Calculated properties

compound & system & theory & remark & net Rh GPC at 300 °C [atoms/nm²] & net Rh GPC at 400 °C [atoms/nm²] \\
\hline
thermal atomic layer deposition of rhodium on the Rh(111) surface with Rh(Me-amd)(CO)2 followed by O2 and then CH3OH & doses: 10 Pa for 2 s then 100 Pa for 10 s then 100 Pa for 10 s, with 5 s purges, Me-amd: N,N'-dimethylacetamidinate & a mean-field microkinetic model on rev-vdW-DF2 (worse than guessing on published processes) & this model missed its lab check; the model has no sink for the precursor's carbon, so any that stays limits growth; unlimited, CVD-like growth from an endless supply of gas, with solid C favoured & 3.3 & 28 \\